TPSS gives BaLaNi2Sb2 (P-3m1, No. 164) a density of states within about 0.2 eV of the Fermi energy of 0.609 states/eV per atom.

r2SCAN predicts that TaMn2S6 (C2/m, No. 12) (remark: doubtful: it includes the strain energy of another functional's geometry) has a ΔH_f of -0.92 eV atom⁻¹.

PBEsol predicts that RbNaAuSb (Ama2, No. 40) has a volume of 31.4 Å³ per atom.

EAM (force field) gives Pd7Au (C2/m, No. 12) a Voigt–Reuss–Hill shear modulus of 43.99 GPa, a Young's modulus (Voigt–Reuss–Hill average) of 122.3 GPa, a highest zone-center phonon frequency of the computed cell of 203.2 cm⁻¹, a mixing enthalpy (reference states: Pd and Au, both in space group P63/mmc) of -10.54 meV atom⁻¹, a Poisson's ratio ν_H in the Hill approximation of 0.390 and a longitudinal acoustic velocity (polycrystalline average) of 4.335 km s⁻¹.

LC-ωPBE gives Sr2InO3Cl (P4/nmm, No. 129) (in the Ba2InO3Cl lattice) a calculated min. direct gap of 9.486 eV.

HSE06 gives ordered AuGaSe1.5Te0.5 (C2, No. 5) a calculated min. direct gap of 0.971 eV.

HSE06 predicts that Li2TlAsSe4 (I-42m, No. 121) (in the Li2TlAsS4 lattice) has a calculated min. direct gap of 1.339 eV.

PBEsol predicts that KLiF2 (C2/m) (remark: doubtful: the cell and its end members may not have kept one structure) has a ΔE_mix vs. Fm-3m KF and Fm-3m LiF of 92.82 meV atom⁻¹.

MACE-MPA-0 (machine-learned potential) predicts that Pb4MgS4Se (R-3m, No. 166) (remark: without LO-TO splitting) has a highest-frequency Γ mode without LO–TO splitting of 274 cm⁻¹.

r2SCAN predicts that BaIr2Ni (R-3m, No. 166) has a calculated bandgap energy of 0.00 eV.

PBEsol predicts that Mn3PdPt2Ni6 (C2/m, No. 12) has a ΔE_mix vs. P4/mmm MnPtNi2 and P4/mmm MnPdNi2 of -2.745 meV atom⁻¹, a Poisson's ratio ν_H in the Hill approximation of 0.291, a longitudinal acoustic velocity (polycrystalline average) of 5.440 km s⁻¹, a transverse wave speed c_T in a polycrystalline solid of 2.953 km s⁻¹ and a Debye characteristic temperature from elastic data of 427.7 K.

r2SCANh predicts that Mg3BN3 (P4/mmm, No. 123) (under uniaxial strain of +1% in the [001] direction) has a calculated min. direct gap of 1.598 eV, a ΔE vs. the undeformed cell of 0.852 meV atom⁻¹ and a σ_uniaxial (tensile > 0) of 2.759 GPa.

HSE06 gives V3Mo2 (R-3m, No. 166) (under uniaxial strain of -2.25% in the [0001] direction, other dimensions fixed) a density of states within about 0.2 eV of the Fermi energy of 0.578 states/eV per atom, a ΔE vs. the undeformed cell of 6.987 meV atom⁻¹ and a σ_uniaxial (tensile > 0) of -7.161 GPa.

PBEsol gives VMoSi2Ge2 (Cm, No. 8) a longitudinal acoustic velocity (polycrystalline average) of 7.294 km s⁻¹, a transverse wave speed c_T in a polycrystalline solid of 4.538 km s⁻¹ and a Debye characteristic temperature from elastic data of 622.0 K.

HSE06 gives TlGeI3 (R-3) (on the lattice of TlSnI3) a calculated min. direct gap of 3.465 eV.

r2SCAN gives MnRuP4 (P2/m) (remark: doubtful) a Voigt–Reuss–Hill shear modulus of 114.7 GPa, a Young's modulus (Voigt–Reuss–Hill average) of 269.8 GPa, a Poisson's ratio ν_H in the Hill approximation of 0.176, a longitudinal acoustic velocity (polycrystalline average) of 7.382 km s⁻¹, a transverse wave speed c_T in a polycrystalline solid of 4.627 km s⁻¹ and a Debye characteristic temperature from elastic data of 622.7 K.

PBEsol gives Zr2Al (Amm2) a density of states within about 0.4 eV of the Fermi energy of 0.867 states/eV per atom.

r2SCAN predicts that Ti3MoCN3 (Pmm2, No. 25) has a ΔH_f of -1.38 eV atom⁻¹.

r2SCAN predicts that Ca2MgS3 (Immm) has a mean high-frequency relative permittivity of 4.740 and a direction-averaged n(0) of 2.177.

TM predicts that Sn3TaC (Pm-3m) has a ΔH_f of 1.03 eV atom⁻¹.

r2SCAN+D3(BJ) predicts that SO2 (P21, No. 4) (under 6 GPa pressure) has a calculated bandgap energy of 1.85 eV.

rMS-RPBEl gives TiNbGaAl (Pmmm, No. 47) a density of states within about 0.2 eV of the Fermi energy of 0.554 states/eV per atom and a mean Fermi velocity ⟨v_F⟩ of 4.834 10⁵ m/s.

r2SCAN predicts that AlScGe2O7 (C2, No. 5) has a hole conductivity effective mass (directional harmonic mean) of 3.431 m₀.

r2SCAN+rVV10 predicts that Pb3Zn2S5 (R3m, No. 160) has a ΔH_f of -0.76 eV atom⁻¹.